Computed values

At the HSE level, a Sc_{Sn} center in inverse spinel Zn2SnO4 (space group #91) shows a distance from the Sc atom to its nearest neighbour, O (charge +1) of 2.03 Å, a displacement of the Sc atom from the lattice site (charge +1) of 0.25 Å, a distance from the Sc atom to its nearest neighbour, O (charge -1) of 2.03 Å and a displacement of the Sc atom from the lattice site (charge -1) of 0.06 Å.